crystal & space group & system & method & atomic volume [Å³/atom] \\
\hline
YCu2BiO2Se2 & Cmm2 & at 5 GPa & DFT (PBEsol) & 15.5 \\
HfCrRuAl & F-43m, No. 216 & - & r2SCAN meta-GGA & 15.5 \\
stannite copper zinc germanium sulfide & I$\bar{4}$2m & - & N12 & 18.2 \\
YC$_{12}$ & Fm-3m, No. 225 & - & OFR2 & 7.3 \\